{"compound": "tetragonal MgTiAl2", "space_group": "P4/mmm", "method": "r²SCAN", "reflectance at 450 nm [%]": 50, "reflectance at 550 nm [%]": 52, "reflectance at 633 nm [%]": 52, "reflectance at 650 nm [%]": 51}
{"compound": "tetragonal Sr7Sb3N2", "space_group": "I4/mmm", "method": "r2SCAN+rVV10", "reflectance at 450 nm [%]": 30, "reflectance at 550 nm [%]": 25, "reflectance at 633 nm [%]": 21, "reflectance at 650 nm [%]": 20}
{"compound": "SrNi2AsP", "space_group": "I4mm", "method": "r²SCAN", "reflectance at 450 nm [%]": 30, "reflectance at 550 nm [%]": 40, "reflectance at 633 nm [%]": 50, "reflectance at 650 nm [%]": 52}
{"compound": "Mg2Pd8Si", "space_group": "Immm", "method": "r²SCAN", "reflectance at 450 nm [%]": 55, "reflectance at 550 nm [%]": 61, "reflectance at 633 nm [%]": 62, "reflectance at 650 nm [%]": 62}
{"compound": "tetragonal Hf2ZrZn", "space_group": "P4/mmm", "method": "r²SCAN", "reflectance at 450 nm [%]": 50, "reflectance at 550 nm [%]": 57, "reflectance at 633 nm [%]": 58, "reflectance at 650 nm [%]": 58}
{"compound": "BaPt4Ga2", "space_group": "P42/mnm", "method": "r²SCAN", "reflectance at 450 nm [%]": 54, "reflectance at 550 nm [%]": 54, "reflectance at 633 nm [%]": 58, "reflectance at 650 nm [%]": 57}
{"compound": "Rh2Te", "space_group": "Pnma", "method": "r²SCAN", "reflectance at 450 nm [%]": 49, "reflectance at 550 nm [%]": 53, "reflectance at 633 nm [%]": 50, "reflectance at 650 nm [%]": 50}
{"compound": "tetragonal Mg6ZnIn2", "space_group": "P4_2/mnm", "method": "r²SCAN", "reflectance at 450 nm [%]": 86, "reflectance at 550 nm [%]": 86, "reflectance at 633 nm [%]": 86, "reflectance at 650 nm [%]": 86}
{"compound": "tetragonal Ba2Pd4AgSb3", "space_group": "P-4m2", "method": "r²SCAN", "reflectance at 450 nm [%]": 32, "reflectance at 550 nm [%]": 42, "reflectance at 633 nm [%]": 48, "reflectance at 650 nm [%]": 47}
{"compound": "TaMn2Ga5", "space_group": "I4/mmm", "method": "r²SCAN", "reflectance at 450 nm [%]": 52, "reflectance at 550 nm [%]": 53, "reflectance at 633 nm [%]": 58, "reflectance at 650 nm [%]": 58}
{"compound": "hexagonal MoCoP", "space_group": "P-62m", "method": "r²SCAN", "reflectance at 450 nm [%]": 52, "reflectance at 550 nm [%]": 52, "reflectance at 633 nm [%]": 52, "reflectance at 650 nm [%]": 52}
{"compound": "tetragonal YHfCu4", "space_group": "P4/mmm", "method": "r²SCAN", "reflectance at 450 nm [%]": 47, "reflectance at 550 nm [%]": 50, "reflectance at 633 nm [%]": 53, "reflectance at 650 nm [%]": 52}
{"compound": "Cu3Au12Zn", "space_group": "P4/mmm", "method": "r²SCAN", "reflectance at 450 nm [%]": 44, "reflectance at 550 nm [%]": 59, "reflectance at 633 nm [%]": 81, "reflectance at 650 nm [%]": 84}
{"compound": "hexagonal DyPtAs", "space_group": "P6_3/mmc", "method": "r²SCAN", "reflectance at 450 nm [%]": 40, "reflectance at 550 nm [%]": 43, "reflectance at 633 nm [%]": 45, "reflectance at 650 nm [%]": 45}
{"compound": "orthorhombic Mg5Pd6Cu", "space_group": "Immm", "method": "r²SCAN", "reflectance at 450 nm [%]": 55, "reflectance at 550 nm [%]": 60, "reflectance at 633 nm [%]": 67, "reflectance at 650 nm [%]": 67}
{"compound": "orthorhombic Y3Co3Si7", "space_group": "Amm2", "method": "r²SCAN", "reflectance at 450 nm [%]": 48, "reflectance at 550 nm [%]": 51, "reflectance at 633 nm [%]": 55, "reflectance at 650 nm [%]": 56}
{"compound": "tetragonal Ta5RhIr4", "space_group": "P4/mmm", "method": "r²SCAN", "reflectance at 450 nm [%]": 56, "reflectance at 550 nm [%]": 51, "reflectance at 633 nm [%]": 43, "reflectance at 650 nm [%]": 42}
{"compound": "Pd2ZrIn", "space_group": "Fm-3m", "method": "r²SCAN", "reflectance at 450 nm [%]": 36, "reflectance at 550 nm [%]": 42, "reflectance at 633 nm [%]": 36, "reflectance at 650 nm [%]": 36}
{"compound": "monoclinic Sc6GeS5", "space_group": "C2/m", "method": "r²SCAN", "reflectance at 450 nm [%]": 33, "reflectance at 550 nm [%]": 29, "reflectance at 633 nm [%]": 20, "reflectance at 650 nm [%]": 18}
{"compound": "tetragonal La2Rh4Sn3As", "space_group": "P-4m2", "method": "r²SCAN", "reflectance at 450 nm [%]": 43, "reflectance at 550 nm [%]": 47, "reflectance at 633 nm [%]": 48, "reflectance at 650 nm [%]": 46}
{"compound": "rhombohedral Ba2Mg6ZnAl", "space_group": "R-3m", "method": "r²SCAN", "reflectance at 450 nm [%]": 67, "reflectance at 550 nm [%]": 66, "reflectance at 633 nm [%]": 67, "reflectance at 650 nm [%]": 66}
{"compound": "HfCoGa2", "space_group": "I4mm", "method": "r²SCAN", "reflectance at 450 nm [%]": 51, "reflectance at 550 nm [%]": 50, "reflectance at 633 nm [%]": 51, "reflectance at 650 nm [%]": 51}
{"compound": "tetragonal Sm2Cu2In", "space_group": "P4/mbm", "method": "r²SCAN", "reflectance at 450 nm [%]": 46, "reflectance at 550 nm [%]": 46, "reflectance at 633 nm [%]": 50, "reflectance at 650 nm [%]": 51}
{"compound": "tetragonal NbRuPtGa", "space_group": "I-4m2", "method": "r²SCAN", "reflectance at 450 nm [%]": 56, "reflectance at 550 nm [%]": 55, "reflectance at 633 nm [%]": 53, "reflectance at 650 nm [%]": 53}